YScGa (Pnma), (100) surface, 7.6 Å film by HSE06 → electron affinity 3.8 eV
AgTaO3 (P4/mbm), (100) surface, 8.3 Å film by LDA → electron affinity 4.6 eV